Calculated properties

According to a mean-field microkinetic model on optB88-vdW//rev-vdW-DF2 (worse than guessing on published processes), thermal ALD of Ni on Ni(111) from Ni(dmap)2, then O3, then H2 (doses: 10 Pa for 2 s then 100 Pa for 10 s then 100 Pa for 10 s, with 5 s purges, dmap: 1-dimethylamino-2-propoxide) (remark: this model missed its lab check; the model has no sink for the precursor's carbon, so any that stays limits growth; unlimited, CVD-like growth from an endless supply of gas, with solid C favoured) has a net Ni deposition per ALD cycle at 200 °C of 34 atoms/nm², a net Ni deposition per ALD cycle at 300 °C of 32 atoms/nm² and a net Ni deposition per ALD cycle at 400 °C of 52 atoms/nm².